| Compound | Symmetry | Theory | Directionally averaged hole effective mass (harmonic mean) [m_e] |
|---|---|---|---|
| W2S3Te | Pm | optB88-vdW | 0.907 |
| Al2S2Se | Imm2 | mTASK | 0.864 |